Compound & Symmetry & System & Theory & Result \\
\hline
FeCo2Ga & P4/mmm & neutral Ga vacancy, 32-atom cell & GGA-PBEsol & average DOS within approximately ±0.4 eV of the Fermi level 0.734 states/eV per atom; DOS spin polarization near E$_{F}$ -19.55 %; total magnetic moment per cell 37.97 μ_B; max. atomic spin moment m$_{s}$ 2.757 μ_B \\
BMgPdRh$_{2}$ & P4/mmm, tetragonal & neutral Rh antisite on the Mg site, 30 atoms per supercell & BEEF-vdW & average DOS within approximately ±0.4 eV of the Fermi level 0.786 states/eV per atom \\
CaB2NbO6 & R-3 & neutral Nb vacancy, 40-atom cell & optB86b-vdW & average DOS within approximately ±0.4 eV of the Fermi level 0.286 states/eV per atom \\
Au$_{6}$SnZn$_{8}$ & R$\bar{3}$, rhombohedral & neutral interstitial N atom, 30 atoms per supercell & LDA & average DOS within approximately ±0.4 eV of the Fermi level 0.262 states/eV per atom \\
TiNb2As & P1 & neutral Nb vacancy (14-fold site), 32-atom cell & r²SCAN & average DOS within approximately ±0.4 eV of the Fermi level 0.799 states/eV per atom \\
Mo$_{4}$Ni$_{3}$ & P6/mmm, hexagonal & Cu replacing Ni, 8.33% Cu-doped & BEEF-vdW & average DOS within approximately ±0.4 eV of the Fermi level 1.171 states/eV per atom \\
In$_{2}$Pd$_{9}$Sb & P4/mmm, tetragonal & Cd replacing In, 1-in-8 replacement & HSE & average DOS within approximately ±0.4 eV of the Fermi level 0.382 states/eV per atom \\
AuCaGeY & F$\bar{4}$3m, cubic & Si replacing Ge, 1-in-8 replacement & optB88-vdW & average DOS within approximately ±0.4 eV of the Fermi level 0.351 states/eV per atom \\